At the GFN1-xTB (tight binding) level, gallium(III) phosphide (#119) shows an energy relative to the zinc blende structure of 430.1 meV/atom.

At the PW91 level, boron monophosphide (#194) (remark: doubtful: it includes the strain energy of another functional's geometry) shows an energy relative to the zinc blende structure of 1224 meV/atom.

At the PBE level, magnesium telluride (#225) (initially in the B1 phase) (remark: doubtful: it includes the strain energy of another functional's geometry) shows an energy relative to the zinc blende structure of 64.99 meV/atom.

At the revPBE+D3(BJ) level, layered hexagonal aluminium nitride shows an energy relative to the zinc blende structure of 57.67 meV/atom.

At the PBE level, hexagonal cadmium(II) selenide (remark: doubtful: it includes the strain energy of another functional's geometry) shows an energy relative to the zinc blende structure of 1.45 meV/atom.

At the PBE+D3(BJ) level, wurtzite zinc(II) selenide (#186) shows an energy relative to the zinc blende structure of 5.29 meV/atom.

According to PBE, wurtzite zinc(II) sulfide has an energy relative to the zinc blende structure of 2.92 meV/atom.

At the PBEsol level, B4 zinc(II) oxide shows an energy relative to the zinc blende structure of -6.83 meV/atom.

According to PBEsol, indium(III) phosphide (#166) has an energy relative to the zinc blende structure of 100.4 meV/atom.

According to LDA, aluminium antimonide (#63) (remark: doubtful: it includes the strain energy of another functional's geometry) has an energy relative to the zinc blende structure of 156.7 meV/atom.

At the PBE level, 4H-SiC (P63mc) (started as P63mc (form 1)) (remark: doubtful: it includes the strain energy of another functional's geometry) shows an energy relative to the zinc blende structure of 0.08 meV/atom.

At the PBE+D3 level, indium(III) nitride (#187) (remark: doubtful: it includes the strain energy of another functional's geometry) shows an energy relative to the zinc blende structure of 538.6 meV/atom.

At the TPSS level, cadmium(II) sulfide (#194) (remark: doubtful: it includes the strain energy of another functional's geometry) shows an energy relative to the zinc blende structure of 100.8 meV/atom.

At the bond-order (force field) level, zinc telluride (#181) (remark: doubtful: it relaxed to a cell whose proportions differ from the given one's by over 8%) shows an energy relative to the zinc blende structure of 212.0 meV/atom.

At the GFN1-xTB (tight binding) level, SnGe (#194) (remark: doubtful: it relaxed to a cell whose proportions differ from the given one's by over 8%) shows an energy relative to the zinc blende structure of -148.0 meV/atom.

At the PET-OMat-S (machine-learned potential) level, BeSe (P63/mmc) shows an energy relative to the zinc blende structure of 515.6 meV/atom.

According to PET-OMat-S (machine-learned potential), rock-salt MgSe (Fm-3m) has an energy relative to the zinc blende structure of 17.80 meV/atom.

According to GFN1-xTB (tight binding), rock-salt aluminium arsenide (#225) has an energy relative to the zinc blende structure of -87.88 meV/atom.

At the PBE level, beryllium sulphide (#225) shows an energy relative to the zinc blende structure of 559.2 meV/atom.

According to MACE-MPA-0 (machine-learned potential), rock-salt HgO (Fm-3m) has an energy relative to the zinc blende structure of 36.17 meV/atom.

At the LDA level, rock-salt gallium(III) arsenide (remark: doubtful: it includes the strain energy of another functional's geometry) shows an energy relative to the zinc blende structure of 263.2 meV/atom.

At the LDA (VWN) level, indium(III) arsenide (#194) (remark: doubtful: it includes the strain energy of another functional's geometry) shows an energy relative to the zinc blende structure of 183.3 meV/atom.

According to vdW-DF-cx, cuprous iodide-V (remark: doubtful: it includes the strain energy of another functional's geometry) has an energy relative to the zinc blende structure of -9.52 meV/atom.

According to GFN1-xTB (tight binding), w-boron monoarsenide has an energy relative to the zinc blende structure of 16.85 meV/atom.